Simulation summary

| crystal | symmetry | theory | remark | maximum zone-center phonon frequency (no LO-TO splitting) [cm^-1] |
|---|---|---|---|---|
| LaAgOTe | No. 156 | MACE-MPA-0 (machine-learned potential) | without LO-TO splitting | 323 |